Simulation summary

With optB88-vdW//rev-vdW-DF2, we obtain for CH on Cu(111) (in-plane cell area 0.9 nm²) an integral formation energy per adsorbate at 1.1 nm⁻², CH₄(g)/H₂(g) references of 2.45 eV and an integral formation energy per adsorbate at 4.4 nm⁻², CH₄(g)/H₂(g) references of 2.39 eV.

With DD-PBE0, we obtain for interstitial oxygen in low-density amorphous InGaZnO₄ (4.75 g/cm³) (at a site where it rests at charge 0 as a peroxide ion, with O bonded to Ga at 1.86 Å, and O bonded to Zn at 1.97 Å, In at 2.14 Å) (remark: a learned potential made the glass; not checked against measurements, and a related check on crystals missed; a single hole may be bound too weakly; one site in one model) an effective correlation energy U of -0.77 eV.

With r²SCAN, we obtain for an interstitial fluorine atom at the commensurate interface between tetragonal MoSi₂(110) and the Ta-terminated (0001) surface of WC-type TaN (one solute atom per 0.71 nm², with TaN strained 2.8% and 2.5% to fit a 4:9 surface-cell match at 0.1° rotation) (remark: this method missed its lab check; an idealized interface, with no sites tried inside the TaN; the host has moments that may be an artifact; the conductor would break within itself first) a Rice-Wang embrittlement energy per solute atom, signed negative for embrittlers and positive for cohesion enhancers, solute ending up on the MoSi₂ fracture surface of -2.25 eV and a ΔW_sep (solute on the MoSi₂ fracture surface) of -0.51 J m-2.

With r²SCAN, we obtain for the extrinsic stacking fault (ESF) on (111) in CdTe [F4̄3m] a normal displacement across the fault (positive for expansion) of 0.021 Å and a −eΔφ across the fault, going toward the cation face (φ = electrostatic potential) of 0.015 eV.

With harmonic transition-state theory on RPBE//rev-vdW-DF2, we obtain for HCOOH* + Cl* -> HCOO* + HCl* on Mo (111) (remark: freeing the products takes more than this barrier; no saddle, and the path may rise further; a reactant or product has no intact minimum) a log10 of the forward reaction rate per site in s⁻¹ at unit coverages and 200 °C of 1.6, a log10 of the forward reaction rate per site in s⁻¹ at unit coverages and 300 °C of 3.4 and a log10 of the forward reaction rate per site in s⁻¹ at unit coverages and 400 °C of 4.7.

With r2SCAN+rVV10, we obtain for an individual Co adatom on Co(0001) with a 25% monolayer coverage of C (remark: not checked against measurements; the added element's arrangement is assumed) an adatom migration barrier for hopping in the most favourable direction of 0.914 eV.

Calculations on interstitial C near the interface of SiO2 on the polar faces of 4H-SiC (4.5 Å into the amorphous SiO2 from interface 2, the C face, (000-1), of 4H-SiC against SiO2, bonded to 1 O + 1 Si at charge +2, bonded to 1 O + 2 Si at charge -2, Fermi level at the VBM of 4H-SiC, against graphite) with HSE (remark: one site in one model; includes a wider rearrangement of the stack; probably a metastable form; not converged with the cell's size; not checked against measurements) yield an E^f (q = +2) of 3.93 eV.

Calculations on a Zn atom (bonded to 4 O; 3.39 Å from the defect) at an O vacancy holding one H (charge -1; as H on metal; the missing O was bonded to 4 In; nearest metals In at 1.7 Å, In at 2.2 Å, In at 2.3 Å, In at 2.6 Å and In at 3.7 Å) in amorphous InGaZnO_x (In/Ga/Zn molar ratio 5/1/6) with HSE06 on r2SCAN geometries (remark: such values missed their lab check; a learned potential made the glass; it may ionize in a larger cell; metals trap two of the electrons, and in HSE06 such forms are almost never as stable as charge +1) yield a ⁶⁷Zn quadrupole coupling C_Q (eQV_zz/h) of 14.0 MHz.

Calculations on an interstitial Cu atom (Cuᵢ) in sapphire (Al₂O₃) (charge +2, spin 1/2, about Ci symmetry, nucleus: O with 4 Al at 1.91 to 2.07 Å and 1 Cu at 1.93 Å, 1.93 Å from the atom with the most spin, mean of 4 alike) with DD-PBE0 on HSE06 geometries yield a ¹⁷O isotropic hyperfine coupling constant of -33.1 MHz, an anisotropic part b of the ¹⁷O hyperfine interaction (A∥ = a_iso + 2b) of -13.1 MHz, an e²qQ/h for ¹⁷O of 2.32 MHz and a spin-up minus spin-down electron count in the atom's Voronoi cell of 0.066 electrons.

Calculations on Hᵢ migration in Si (path: the lowest for long-range travel, charge +1) with HSE (remark: the same calculation in r2SCAN missed its lab check) yield a migration volume ΔV_m = ∂E_m/∂P of -5.2 Å^3, a rate of change of the diffusion barrier with equibiaxial tensile strain in the (001) plane, lowest value over orientations of 34 meV/%, a strain derivative of the migration barrier for biaxial strain in the (001) plane (tensile positive), maximum over orientations of 44 meV/%, a minimum strain derivative of the migration barrier over orientations, uniaxial stress along [110] (tensile strain positive) of 3 meV/% and a highest change in migration barrier per unit tensile strain over all orientations, uniaxial stress along [110] of 28 meV/%.

Calculations on Si vacancy in ZrSi2 [Cmcm] (the 4c Si site whose nearest neighbor is Si at 2.60 Å) with r²SCAN yield a relaxation volume V_rel calculated with a supercell of 216 lattice sites of -1.8 Å^3 and a shortest vacancy–Si distance of 2.60 Å.

With r2SCAN+rVV10, we obtain for single Sb atom on freestanding 1T-SnS₂ monolayer with one S vacancy in the top S layer (remark: this method missed its lab check) an E_sheet + E_free atom − E_sheet+atom at the most stable site of 2.47 eV, an E_TS − E_free atom for penetration through the sheet of -0.10 eV, a lowest-energy-site energy with respect to bulk antimony of 0.32 eV, a formation energy of the pass-through transition state, referenced to bulk Sb of 2.69 eV, an energy at the most stable site relative to an adatom on the pristine sheet of -1.76 eV and an energy at the top of the pass-through path measured from the adatom state on the pristine monolayer of 0.61 eV.

With scalar-relativistic MP2, we obtain for a free pair of neutral aluminum and barium atoms (lowest-lying state found, measured from the free-atom dissociation limit) (remark: not checked against measurements) a V(r = 2.2 Å) of 2.459 eV, a V(r = 2.4 Å) of 1.138 eV and a V(r = 2.6 Å) of 0.304 eV.

With scalar-relativistic r2SCAN, we obtain for an isolated pair of neutral Te and Hf atoms (lowest electronic state found, spin-unrestricted) a ⟨S^2⟩ at 0.4 Å separation of 1.00, a ⟨S^2⟩ at 0.45 Å separation of 2.00, a ⟨S^2⟩ at 0.5 Å separation of 0.39, a ⟨S^2⟩ at 0.6 Å separation of 0.00, a ⟨S^2⟩ at 0.7 Å separation of 0.00 and a ⟨S^2⟩ at 0.8 Å separation of 0.00.

With HSE, we obtain for Sb-substituted polar orthorhombic ZrO₂ with Sb on 12.5% of cation sites and 3.12% of the O sites vacant to compensate it (mechanically free, single Zr₂₈Sb₄O₆₂ SQS, monodomain, long axis as 1, polarization as 3, sign of P taken from the fluorite reference) (remark: not checked against measurements) an e31 of -2.06 C/m², an e32 of -3.31 C/m², an e15 of -0.38 C/m² and an e24 of 0.31 C/m².

With transition-state theory on rev-vdW-DF2//r2SCAN+rVV10, we obtain for p-toluidine adsorbed on non-crystalline HfO₂ with 6.7 surface OH groups per square nanometer (A = 1.19 nm² per cell) (remark: not checked against measurements; one patch of a glass that a learned potential made) an activation energy of non-dissociative desorption at 250 °C (Arrhenius) of 1.18 eV, a log10 of the rate coefficient for molecular desorption in s⁻¹ at 150 °C of 4.8, a log10 of the rate coefficient for molecular desorption in s⁻¹ at 250 °C of 7.5, a log10 of the rate coefficient for molecular desorption in s⁻¹ at 350 °C of 9.3 and a log10 of the rate coefficient for molecular desorption in s⁻¹ at 450 °C of 10.6.

Calculations on a parallel bilayer of H-MoTe2 sliding from AbA BcB to AbA CaC stacking (at -2% biaxial strain, sites lettered from the bottom, anions in capitals) with r2SCAN+rVV10 (remark: this method missed its lab check) yield a Frenkel–Kontorova soliton width for a shear wall of 4.05 nm.

With r²SCAN, we obtain for an O atom (bonded to 3 In at 2.07 to 2.23 Å) in amorphous InGaZnO_x (In/Ga/Zn molar ratio 4/1/1) (sample 2, generated by quenching, no defect introduced) (remark: such values missed their lab check; a learned potential made the glass) a ¹⁷O quadrupolar coupling constant C_Q of 4.91 MHz and an electric field gradient asymmetry parameter of 0.87.

With r2SCAN on r2SCAN+rVV10 geometries, we obtain for a Si atom (in Cl2Si; bonded to 2 Cl, and to 3 Ru of the surface) of reacted SiH2Cl2 (split into Cl2Si (on Ru) and 2 × H (on Ru)) on bare Ru(0001) (coverage 0.99 per nm²) (remark: other products may be lower) an atoms-in-molecules (AIM) charge on Si in the ground state of 1.67 e, a Bader charge on Si in the core-hole state, including the charge of the hole of 0.76 e and an increase in the adsorbate's Bader electron population with the core hole (an overestimate of the charge transfer) of 1.48.

Calculations on a free pair of neutral helium and iridium atoms (lowest-lying state found, measured from the free-atom dissociation limit) with scalar-relativistic Hartree-Fock (remark: not checked against measurements) yield a V(r = 0.35 Å) of 696.3 eV, a V(r = 0.4 Å) of 491.7 eV, a V(r = 0.45 Å) of 353.3 eV and a V(r = 0.5 Å) of 257.7 eV.

With r2SCAN + T-matrix and Boltzmann transport, we obtain for Ta on C's site in 3C-SiC [F-43m] (charge +3, Ta relaxed off the site, like an interstitial beside a vacancy, no free-carrier scattering, 1e20 defects/cm³) (remark: this method missed its lab check on dopants that give free carriers; may not be converged in the phonon mesh) a lattice thermal conductivity at 300 K with defect scattering from the mass difference only of 169 W/mK.

Calculations on m-ZrO₂ (space group P21/c) with substitutional Gd at 3.12% and Sc at 3.12% of cation sites plus charge-compensating vacancies at 1.56% of O sites (0 GPa, Zr₃₀GdScO₆₃ quasirandom supercell, single configuration) with r2SCAN+rVV10 yield a unit-cell angle β of 99.1 degrees and a unit-cell volume per cation site of 35.21 Å^3.

With r2SCAN + T-matrix and Boltzmann transport, we obtain for substitutional F (F_C) in diamond (C) (charge state +2, 1 unpaired electron, free-carrier scattering neglected, defect concentration 1 × 10²⁰ cm⁻³, T = 300 K, RTA) (remark: this method missed its lab check on dopants that give free carriers; leaves out scattering by the defect's spin or reorientation) a phonon frequency f_50 at 50% of the accumulated κ_ph of 5.4 THz and a phonon mean free path Λ corresponding to a normalized cumulative thermal conductivity of 50% of 1500 nm.

With scalar-relativistic Hartree-Fock, we obtain for a free pair of neutral bromine and thallium atoms (lowest-lying state found, measured from the free-atom dissociation limit) (remark: not checked against measurements) a V(r = 0.35 Å) of 9714.6 eV, a V(r = 0.4 Å) of 6714.6 eV, a V(r = 0.45 Å) of 4740.5 eV, a V(r = 0.5 Å) of 3374.0 eV, a V(r = 0.6 Å) of 1812.9 eV and a V(r = 0.7 Å) of 1057.6 eV.

Calculations on Re at the Mo position (Re_Mo) in α-MoSi₂ with GGA-PBEsol (remark: not checked against measurements) yield a defect relaxation volume of -1.4 Å^3, a slope of the defect formation energy versus biaxial strain in the (001) plane (tensile positive) of -3 meV/% and a ∂E_form/∂ε for [100] uniaxial loading with free lateral relaxation, tensile strain positive of -1 meV/%.

Calculations on Zn_In in free-standing monolayer InSe with rev-vdW-DF2 (remark: not checked against measurements) yield a formation energy when neutral (from hcp Zn and solid In) of 0.72 eV.

With B2GP-PLYP-D3(BJ)//ωB97X-D3(BJ), we obtain for gas-phase negative ion formation via e⁻ + ZrHF → ZrF⁻ + H (remark: not checked against measurements; spin-contaminated) a thermodynamic threshold (T = 0 K) of 2.19 eV.

With r²SCAN, we obtain for a (011̄2)-oriented NbLiO₃ surface [R3c] (LiNbO₃-type, 18.7 Å thick slab, relaxed (1×1) surface cell, cleaved between atomic layers 0.98 Å apart, opposite faces Li- and O-terminated, O atom 1.56 Å below the topmost atom of the Li-terminated face) (remark: may depend on the slab's thickness) an outward relaxation relative to the bulk-terminated position of 0.07 Å, an in-plane displacement from the bulk position of 0.05 Å, a partial charge from Bader analysis of -1.30 e and a closest O-Nb contact of 1.897 Å.

Calculations on the surface step TiI₄* + AlI₂* → AlI₃* + TiI₃* on the aluminum-terminated (110) face of Al₃Ti with RPBE//rev-vdW-DF2 (remark: close to its periodic image, so may depend on the cell's size; further bonds break past the saddle) yield an activation energy relative to the separately adsorbed reactants of 0.54 eV.

Calculations on a surface Ru atom (bonded to 6 Al and 4 Ru, and to O of the adsorbate; 0.1 Å above the adsorbate-free surface's top heavy atom) beside intact adsorbed MoOCl4 on bare RuAl(110) (coverage 1.00 per nm²) with PBEsol ΔSCF on r2SCAN+rVV10 geometries (remark: its lab check passed, but had no case like this; its calibration, in a metal, may not carry over; at best metastable, as a reacted form is lower) yield a Ru 3d5/2 binding energy (referenced to the Fermi level, calibrated to one measured line) of 279.00 eV.

With ωB97X-D3(BJ), we obtain for gaseous HfCl4(AsH3)⁺ (doublet, cation of: (arsine)tetrachlorohafnium) a q_Hirshfeld(Hf) of 0.67 e, an algebraically smallest Hirshfeld charge of an individual chlorine atom of -0.09 e, a Hirshfeld charge of the most positive chlorine atom of -0.08 e, a Hirshfeld charge on the arsine ligand of 0.66 e, an integrated spin density on the Hf atom (Hirshfeld partitioning) of 0.02 and a minimum Hirshfeld spin population on any Cl atom of 0.00.

Calculations on the reaction O-H* + Ru(EtCp)(dmpd) → O-Ru(EtCp)* + Hdmpd (Ru(EtCp)(dmpd) = (2,4-dimethylpentadienyl)(ethylcyclopentadienyl)ruthenium) at a full inhibitor layer of butylphosphonic acid (bound by BuPO3H2 + OH* → PC4H10O3* + H2O; 0.7 per nm²) on methylated a-SiO₂ representing SiOCH, with surface densities of 2.8 nm⁻² for Si-CH₃ and 1.4 nm⁻² for OH (at a gas pressure of 10 Pa, in a 1.45 nm² simulation cell) with transition-state theory on rev-vdW-DF2//r2SCAN+rVV10 (remark: not checked against measurements; from a constrained structure, not a true saddle; one patch of a glass that a learned potential made; the slab may have a lower form; the top may be a constrained point on the way into the layer; with estimated vibrations) yield a log10(net TOF / s⁻¹) at 150 °C, without competing reactions of -18.4, a log10(net TOF / s⁻¹) at 250 °C, without competing reactions of -15.2 and a log10(net TOF / s⁻¹) at 350 °C, without competing reactions of -12.9.